DFT results

silylation Cu(acac)2 + SiHCl3 → Cu(SiCl3)(acac) + acacH in the gas phase, Hacac: acetylacetone (enol), acac: acetylacetonate; r²SCAN-D4//ωB97X-D3(BJ) (remark: not checked against measurements); Δ‡H at 298 K (doublet PES, referenced to separated reactants) 105.2 kJ/mol
orthorhombic titanium disilicide (TiSi2) in Fddd, C54 phase (b < a < c setting), uniaxial compressive stress along [100], all other stress components relaxed; DFT-r2SCAN (remark: past the first instability in r2SCAN); relative volume change at 12% compressive strain -10.0 %; relative volume change at 14% compressive strain -11.2 %; relative volume change at 14.8% compressive strain -11.2 %; relative volume change at 15% compressive strain -11.1 %
elementary step CH3CC* + * → CH2CC* + H* on Mo5Si3(110) with Si termination; rev-vdW-DF2 (remark: not checked against measurements); reaction energy with each species adsorbed separately 0.34 eV
(0001) face of 4H-SiC with one H on each top Si atom, after adsorbing 6.1 HF units per nm², A = 0.98 nm² per surface cell; r²SCAN+rVV10 (remark: a rebuilt layer, which a real surface needn't reach; from a provisional projection; on the hexagonally stacked one of this polytype's two terraces); mean pre-modification ICOHP of the unbroken back bonds to C for a lifted surface Si atom that binds 2 added F -7.02 eV; mean post-modification ICOHP of the unbroken back bonds to carbon for a lifted surface silicon atom bonded to 2 of the added fluorine atoms -7.24 eV